Task: estimate the r2SCAN ΔSCF result for the Ge_Si-V_N associate in beta-trisilicon tetranitride (charge +3, on the N site with 3 Si at 1.73 Å, atom: Ge with 3 N at 1.75 to 1.76 Å, part of the defect) (remark: such values missed their lab check).
Answer: ΔEB(Ge 2p) relative to Ge_Si (q = 0) 2.25 eV, initial-state contribution to the Ge 2p core-level shift relative to substitutional Ge on the Si site in charge state 0 2.42 eV and final-state screening term in ΔEB(Ge 2p) relative to Ge_Si(q = 0) -0.17 eV